{"formula": "surface reaction TiCl2(ads) + H(ads) → TiCl(ads) + HCl(ads) on γ-TiAl(110), Al-terminated", "xc": "rev-vdW-DF2", "Ti-Cl distance in the transition state (breaking bond) [Å]": 4.01, "Cl-H distance in the transition state (forming bond) [Å]": 1.31, "magnitude of the transition state's imaginary frequency (rigid slab) [cm-1]": 22, "net Bader charge on the adsorbate in the transition state [e]": -0.05, "zero-point correction to the forward barrier [eV]": -0.02}
{"formula": "reaction Ti(NH2)CpCl* → Ti(NH2)(Cp)* + Cl* on N/Ti-terminated TiN(100)", "xc": "rev-vdW-DF2", "Ti-Cl distance in the transition state (breaking bond) [Å]": 3.48, "magnitude of the transition state's imaginary frequency (rigid slab) [cm-1]": 71, "net Bader charge on the adsorbate in the transition state [e]": -0.42, "zero-point correction to the forward barrier [eV]": -0.03}
{"formula": "the reaction TiCl3* → TiCl2* + Cl* on Si-terminated C49-TiSi2(021) (axes a < c < b)", "xc": "rev-vdW-DF2", "remark": "the surface itself rearranges", "Ti-Cl distance in the transition state (breaking bond) [Å]": 3.35, "magnitude of the transition state's imaginary frequency (rigid slab) [cm-1]": 33, "net Bader charge on the adsorbate in the transition state [e]": -0.21, "zero-point correction to the forward barrier [eV]": -0.01}
{"formula": "the reaction Al(CH3)2Cl* + TiCl4* → Al(CH3)2Cl2* + TiCl3* on Al-terminated Al3Ti(110)", "xc": "rev-vdW-DF2", "remark": "close to its periodic image, so may depend on the cell's size", "Ti-Cl distance in the transition state (breaking bond) [Å]": 4.22, "Al-Cl distance in the transition state (forming bond) [Å]": 3.02, "magnitude of the transition state's imaginary frequency (rigid slab) [cm-1]": 41, "net Bader charge on the adsorbate in the transition state [e]": -2.11, "zero-point correction to the forward barrier [eV]": 0.03}
{"formula": "reaction TiCl4* + SiCl3* → TiCl3* + SiCl4* on Si-terminated TiSi(210) (axes b < c < a)", "xc": "rev-vdW-DF2", "Ti-Cl distance in the transition state (breaking bond) [Å]": 2.81, "Cl-Si distance in the transition state (forming bond) [Å]": 2.18, "magnitude of the transition state's imaginary frequency (rigid slab) [cm-1]": 99, "net Bader charge on the adsorbate in the transition state [e]": -0.77, "zero-point correction to the forward barrier [eV]": 0.01}